ErSb(100) contact to SiO₂(001) (P4₁2₁2) / r2SCAN+rVV10 with HSE06 band edges (remark: this method failed a lab check: a barrier's change between two metals on one substrate; 4f levels left out) / Schottky barrier height for electrons 2.44 eV / Schottky barrier height for holes 5.12 eV
Nb₃Ga/SiGe(110) Schottky junction / r2SCAN with HSE06 band edges (remark: this method failed its lab check) / Schottky barrier height for electrons 0.50 eV / Schottky barrier height for holes 0.53 eV
LaZn₅(0001) contact to CaZn₂P₂(0001) / r2SCAN+rVV10 with HSE06 band edges (remark: this method failed a lab check: a barrier's change between two metals on one substrate) / Schottky barrier height for electrons 0.91 eV / Schottky barrier height for holes 0.59 eV
LaGa₂(0001) contact to CrBr₃(0001) / r2SCAN+rVV10 with HSE06 band edges (remark: this method failed a lab check: a barrier's change between two metals on one substrate) / Schottky barrier height for electrons 1.07 eV / Schottky barrier height for holes 1.93 eV
Pt(001) on SnO2(110) (rutile structure) / r2SCAN+rVV10 with HSE06 band edges / Schottky barrier height for electrons 0.23 eV
Pm-3m SrTl(110) on F-43m ScPtSb(110) / r2SCAN+rVV10 with HSE06 band edges (remark: this method failed a lab check: a barrier's change between two metals on one substrate) / Schottky barrier height for electrons 0.85 eV / Schottky barrier height for holes -0.08 eV
Nb₃Ga/4H-SiC(0001̄) Schottky junction / r2SCAN with HSE06 band edges (remark: this method failed its lab check) / Schottky barrier height for electrons 1.32 eV / Schottky barrier height for holes 1.82 eV
HfSn/AlGaN₂(0001̄) Schottky junction / r2SCAN with HSE06 band edges (remark: this method failed its lab check) / Schottky barrier height for electrons 1.74 eV / Schottky barrier height for holes 2.44 eV